Computed values

bare W(110), surface W atom (bonded to 10 W, and to C of the adsorbate; level with the adsorbate-free surface's top heavy atom; one of 3 alike) beside reacted tricarbonyl(2,3-dimethylbutadiene)ruthenium (split into C8H10O2Ru (on W) and CO (on W)), coverage 0.88 per nm²; r²SCAN ΔSCF on r²SCAN+rVV10 geometries (remark: its lab check passed, but had no case like this; other products may be lower); W 4f7/2 BE (vs. E_F, one-point calibration to experiment) 31.09 eV; XPS chemical shift of W 4f7/2 from the substrate component -0.30 eV; ΔBE_initial(W 4f7/2) vs. substrate peak -0.14 eV; final-state term of ΔE_B(W 4f7/2) relative to the substrate peak -0.16 eV